DFT results

Hf2Ti2SSe7 (P3m1), +2% biaxial strain in the (0001) plane by optB86b-vdW => V/N 23.4 Å³/atom
Y$_{3}$PdNiCuAl$_{3}$ (P$\bar{6}$) by DFT (PBEsol) => V/N 18.5 Å³/atom
LaAuSn (P6$_{3}$mc), biaxially strained by +2% in the (0001) plane by HSE06 hybrid DFT => V/N 26.6 Å³/atom
Mg2STe (I-42d) by SevenNet-l3i5+D3(BJ) (machine-learned potential) => V/N 26.9 Å³/atom